DFT results

When Ge1 Mg1 P2 (sphalerite, F-43m) is measured, the density is 2.92 g/cm³ (298 K, X-ray). r²SCAN gives Ge1 Mg1 P2 (I-42d, no. 122) a D_calc of 2.99 g/cm3, an E_compound − E_competing phases of 5 meV/atom and an energy of cohesion of 3.50 eV atom⁻¹.
r2SCAN+rVV10 predicts that C5H8O4 (P21/c, no. 14) has a D_calc of 1.42 g/cm3, an E_compound − E_competing phases of 226 meV/atom and an energy of cohesion of 4.56 eV atom⁻¹.